Simulation summary

compound & symmetry & system & functional & remark & result \\
\hline
LaSiBi2 & P4/mmm & - & GGA-PBEsol & without LO-TO splitting & top zone-centre optical mode 158 cm-1 \\
Ga2Al4P3As3 & Pm & - & r2SCAN meta-GGA & - & reciprocal of the direction-averaged inverse hole effective mass 0.265 m_e \\
CuInTlCl$_{2}$Br$_{2}$ & Cmcm, orthorhombic & - & PET-MAD-S 1.6 (machine-learned potential) & - & volume per atom 26.5 Å³ per atom \\
AlMg$_{4}$Se$_{5}$ & I4/mmm, tetragonal & - & MS0 & - & DOS near E$_{F}$ (about ±0.2 eV) 0.070 states/eV per atom \\
AuSi$_{4}$Sb$_{2}$ & C2/m, monoclinic & - & r2SCAN meta-GGA & - & DOS near E$_{F}$ (about ±0.2 eV) 0.293 states/eV per atom \\
Ta3Cr2Mo4 & P-3m1 & +2.25% uniaxial strain along [1-100] & GGA-PBEsol & - & DOS near E$_{F}$ (about ±0.2 eV) 0.585 states/eV per atom; strain energy 5.122 meV/atom; uniaxial stress σ (positive in tension) 4.745 GPa \\
C$_{14}$H$_{24}$Pb$_{2}$ & C2/m, monoclinic & - & rVV10 & doubtful & reciprocal of the direction-averaged inverse hole effective mass 3.314 m_e \\
SrCu2GeSe4 & P3221 & on the lattice of SrCu2GeS4 & HSE06 hybrid DFT & - & strong-absorption onset (α = 10 μm⁻¹) 2.736 eV; R at 589 nm 26.22 %; n at 589 nm 3.099; imaginary refractive index (589 nm) 0.000; n at 193 nm 2.381; imaginary refractive index (193 nm) 1.647 \\